Calculated properties

According to r2SCAN meta-GGA, an O atom (bonded to 1 In, 1 Ga and 2 Zn; 3.74 Å from the defect) at interstitial H (charge +1; as a hydroxyl; nearest metals Ga at 2.4 Å, In at 2.7 Å, Ga at 2.8 Å, Zn at 2.9 Å and Ga at 2.9 Å) in amorphous InGaZnO4 of low density (5.53 g/cm³) (remark: such values missed their lab check; a learned potential made the glass) has a ¹⁷O quadrupole coupling C_Q (eQV_zz/h) of 1.13 MHz and an EFG asymmetry parameter η of 0.37.